{"compound": "BaY2O3", "space_group": "C2/m", "method": "DFT-PBEsol", "density of states within about 0.4 eV of the Fermi level [states/eV per atom]": 0.356, "shear modulus (Hill average) [GPa]": 77.44, "Young's modulus (Hill average) [GPa]": 190.1, "highest zone-centre vibration of the computed cell [cm⁻¹]": 374.3, "Poisson's ratio (Hill average)": 0.228, "longitudinal speed of sound in a polycrystal [km/s]": 5.794}